Calculated properties

| Crystal | System | Functional | Remark | Result |
|---|---|---|---|---|
| C2 adsorbed on the Al-terminated (110) surface of γ-TiAl | - | rev-vdW-DF2 | - | adsorbate net charge from Bader charge analysis -2.21 e; work function change upon adsorption at one adsorbate per 1.37 nm² -0.02 eV; maximum harmonic vibrational wavenumber of the adsorbate 1712 cm^-1 |
| SiH4 on Cl-functionalized α-cristobalite SiO2(101) (4.9 Cl per nm²) | adsorbed without dissociation, 0.61/nm² | r2SCAN+rVV10 | - | Q_Bader(adsorbate), net 0.00 e; vacuum level shift upon adsorption 0.01 eV |
| CH3O adsorbed on the Si-terminated NbSi2(10-12) surface | - | rev-vdW-DF2 | - | adsorbate net charge from Bader charge analysis -0.79 e; work function change upon adsorption at one adsorbate per 1.53 nm² -0.45 eV; maximum harmonic vibrational wavenumber of the adsorbate 3036 cm^-1 |
| HCO adsorbed on Rh(111) precovered with 4.0 C per nm² | 1.01 nm² cell | rev-vdW-DF2 | - | adsorbate net charge from Bader charge analysis -0.29 e; adsorption-induced work function change -0.15 eV; maximum harmonic vibrational wavenumber of the adsorbate 2916 cm^-1 |
| atomic H adsorbed on Si(100)-(2×1), with one OH and one H on each dimer, and every OH on the same side of the row | coverage 0.85 per nm² | r2SCAN+rVV10 | a bond of the surface opens; some Bader basins are ill defined | Q_Bader(adsorbate), net -0.67 e |
| atomic H adsorbed on Si-terminated tetragonal MoSi2(112) precovered with 7.3 H per nm² | supercell area of 1.24 nm² | rev-vdW-DF2 | - | adsorbate net charge from Bader charge analysis -0.63 e; adsorption-induced work function change -0.01 eV; maximum harmonic vibrational wavenumber of the adsorbate 2047 cm^-1 |
| CH2CNC on O-precovered Ru(0001) (9.8 O/nm²) | supercell area of 1.02 nm² | rev-vdW-DF2 | - | adsorbate net charge from Bader charge analysis -0.61 e; adsorption-induced work function change -0.40 eV; maximum harmonic vibrational wavenumber of the adsorbate 3096 cm^-1 |
| AlH(N(CH3)2) adsorbed on Al/Rh-terminated RhAl(110) | - | rev-vdW-DF2 | - | adsorbate net charge from Bader charge analysis 0.89 e; work function change upon adsorption at one adsorbate per 1.01 nm² -0.54 eV; maximum harmonic vibrational wavenumber of the adsorbate 2994 cm^-1 |